Task: estimate the DFT-r2SCAN result for Ca2NiAsN (space group #123).
Answer: reflectivity (450 nm) 50 %, reflectivity (550 nm) 49 %, reflectivity (633 nm) 46 % and reflectivity (650 nm) 46 %

Task: estimate the r²SCAN+rVV10 result for KAc2Cl7 (space group #166).
Answer: cell volume per atom 31 Å^3/atom